compound	space group	case	theory	result
In2CaO4	Cmcm	nitrogen at the oxygen position (next to 2 Ca and 3 In), 1/16 substitution	HSE06	ΔE_sub 5.18 eV
Ga2SeS	P-3m1	two-dimensional crystal, 2 ML	HSE06@PBE	EA 3.64 eV